First-principles data

[DFT (PBE)] Ta2MoS5Se, ultrathin sheet: mean NN distance = 2.458 angstrom, thickness t measured between outermost atomic centres = 3.338 angstrom, lattice constant a = 3.313 angstrom, b lattice parameter = 17.20 angstrom, mean bond length between the Ta site and its 6 nearest neighbours = 2.490 angstrom
[DFT-LDA] Sn3Si3N8 (space group Pm, monoclinic) (remark: doubtful: it includes the strain energy of another functional's geometry): E_form = -0.63 eV atom⁻¹
[DFT (PBE)] CdNaO2 (space group P4/mmm, tetragonal): atomic volume = 12.9 Å³ per atom
[DFT (r2SCAN)] PbSiGe2 (space group P3m1, trigonal): density of states at the Fermi level = 0.183 states/eV per atom, average electron speed at the Fermi level = 4.098 10⁵ m/s
[DFT (PBE)] wurtzite MgTe (space group P63mc) (remark: without LO-TO splitting): highest optical phonon frequency at Γ = 255 cm^-1
[DFT (PBEsol)] TaBGe2 (space group R3m, rhombohedral): electronic density of states near the Fermi level (within about 0.2 eV) = 0.299 states/eV per atom, average electron speed at the Fermi level = 7.388 10⁵ m/s
[MACE-MPA-0 (machine-learned potential)] Mn2SeSO8 (space group Amm2, orthorhombic): GH = 29.22 GPa, E_VRH = 75.44 GPa, Hill-averaged Poisson ratio = 0.291, longitudinal wave speed cL in a polycrystal = 5.273 km s⁻¹, polycrystalline shear wave velocity = 2.863 km s⁻¹, elastic Debye temperature θD = 398.9 K
[DFT (PBE)] NbTi3O8 (space group P2/m, monoclinic): atomic volume = 11.0 Å³ per atom